First-principles data

* Cs2SrSn2Se4 (C2/m), (010) surface, 4.2 Å film: HSE06 mean distance to the nearest neighbour 2.817 Å, distance between the film's outermost nuclei 3.826 Å, shortest distance between two atoms 2.553 Å
* Ag3AuCd2O8 (P-1, No. 2): MACE-MPA-0 (machine-learned potential) transverse speed of sound in a polycrystal 2.118 km/s, elastic Debye temperature 300.0 K
* ordered HfTe1.75S0.25 (P3m1, No. 156): rVV10 energy of formation -0.87 eV per atom
* La2CoRhO6 (R-3, No. 148), (11-20) facet, 11.2 Å film: HSE06 electron affinity 4.27 eV